Calculated properties

| Formula | Space group | System | Theory | Remark | Result |
|---|---|---|---|---|---|
| In2AsSb | P-4m2 | neutral As vacancy, 32-atom cell | DFT-r2SCAN | - | calculated E_LUMO − E_HOMO 0.000 eV |
| monoclinic Ge3 N8 Zr3 | #5 | neutral missing Ge atom (v_Ge) (site 2 of 2), 28-atom supercell | HSE06@PBE | - | calculated E_LUMO − E_HOMO 1.404 eV |
| monoclinic Al6 As5 Ga1 Sb2 | #8 | - | DFT-PBEsol | - | calculated E_LUMO − E_HOMO 0.197 eV |
| orthorhombic zinc difluoride (ZnF2) | #60 | Cu-for-Zn substitution (Cu_Zn), 25% Cu substitution | mBJ | - | calculated E_LUMO − E_HOMO 3.223 eV |
| AlGaP2 | P-4m2 | neutral Al-on-Ga antisite (site 1 of 2), 24-atom cell | revPBE+D3 | - | calculated E_LUMO − E_HOMO 1.635 eV |
| indium(III) nitride (InN) | - | C-for-N substitution (C_N), 25% C substitution | DFT-PBEsol | - | calculated E_LUMO − E_HOMO 0.000 eV |
| trigonal Al2 As3 In4 Sb3 | #156 | neutral missing In atom (v_In) (site 3 of 4), 36-atom supercell | HSEsol | - | calculated E_LUMO − E_HOMO 0.000 eV |
| monoclinic As1 Ga3 In4 P6 | #8 | neutral P-on-In antisite defect (P_In) (site 3 of 4), 28-atom supercell | DFT-PBE | - | calculated E_LUMO − E_HOMO 0.124 eV |
| tetragonal Mo1 O6 W1 | #129 | vanadium-for-Mo substitution, substituted fraction x = 1/4 | DFT-r2SCAN | - | calculated E_LUMO − E_HOMO 0.000 eV |
| monoclinic Al2 As2 In3 Sb3 | #8 | - | RPBE | - | calculated E_LUMO − E_HOMO 0.000 eV |
| tetragonal germanium oxide (GeO2) | #96 | neutral missing Ge atom (v_Ge), 24-atom supercell | HSE06@PBE | - | calculated E_LUMO − E_HOMO 2.352 eV; net μ_spin per cell 4 Bohr magnetons; largest local magnetic moment (spin contribution) 0.584 Bohr magnetons |
| hexagonal cadmium(II) telluride | - | neutral Cd-on-Te antisite defect (Cd_Te), 36-atom supercell | DFT-PBE | - | calculated E_LUMO − E_HOMO 0.000 eV |
| rhombohedral As1 Ga1 In1 P1 | #160 | Zn-for-Ga substitution (Zn_Ga), substituted fraction x = 1/7 | DFT-PBEsol | - | calculated E_LUMO − E_HOMO 0.000 eV |
| Mo3TlTe3 | P63/m | - | TPSS | - | calculated E_LUMO − E_HOMO 0.000 eV |
| half-Heusler ZrCoBi | - | Fe-for-Co substitution (Fe_Co), 25% Fe substitution | DFT-r2SCAN | - | calculated E_LUMO − E_HOMO 0.000 eV |
| monoclinic Bi3 Sb1 Se2 Te4 | #8 | As-for-Te substitution (As_Te) (next to 3 Bi), 25% As substitution | DFT-PBE | - | calculated E_LUMO − E_HOMO 0.000 eV |
| orthorhombic S3 Se1 W2 | #25 | Sb-for-W substitution (Sb_W) (site 1 of 4), 25% Sb substitution | GFN1-xTB (tight binding) | doubtful: it relaxed to a cell whose proportions differ from the given one's by over 8% | calculated E_LUMO − E_HOMO 0.000 eV |
| trigonal Ge1 Se1 Sn2 Te2 | #156 | As-for-Te substitution (As_Te) (next to 3 Ge and 3 Sn), substituted fraction x = 1/8 | DFT-PBEsol | - | calculated E_LUMO − E_HOMO 0.000 eV |
| tetragonal Ca3 Hg2 Sn2 Sr1 | #115 | neutral Ca-on-Hg antisite defect (Ca_Hg), 32-atom supercell | DFT-PBEsol | - | calculated E_LUMO − E_HOMO 0.000 eV |
| hexagonal Mo1 S1 Se1 | #187 | Bi-for-Mo substitution (Bi_Mo) (next to 6 S), substituted fraction x = 1/8 | optB88-vdW | - | calculated E_LUMO − E_HOMO 0.000 eV |
| tetragonal Si11 Sn1 | #115 | neutral missing Si atom (v_Si) (site 6 of 6), 24-atom supercell | GFN1-xTB (tight binding) | - | calculated E_LUMO − E_HOMO 0.000 eV |
| monoclinic sodium cuprate(III) (NaCuO2) | #12 | - | DFT-HSE06 | - | calculated E_LUMO − E_HOMO 2.464 eV |
| monoclinic Se1 Te1 | #3 | Sb-for-Te substitution (Sb_Te) (next to 2 Se), 8.33% Sb substitution | rVV10 | - | calculated E_LUMO − E_HOMO 0.000 eV |
| monoclinic Ge4 Si3 Sn1 | #8 | - | RPBE | - | calculated E_LUMO − E_HOMO 0.194 eV |